Simulation summary

compound & case & functional & min. nonbonded d(F···Ga), F in adsorbate, Ga in surface [Å] & largest Δd(C-F) on adsorption [Å] & largest Δd(C-H) on adsorption [Å] \\
\hline
CHF3 adsorbed on bare GaN(10-10) & coverage 1.01 per nm², intact & r2SCAN+rVV10 & 2.51 & 0.025 & -0.001 \\